Simulation summary

Compound; Space group; Case; Theory; Longest Ti bond length in the first coordination shell [angstrom]; ΔV/V0 [%]
C54 TiSi2; Fddd; at 6 GPa; DFT-PBEsol; 2.711; -3.595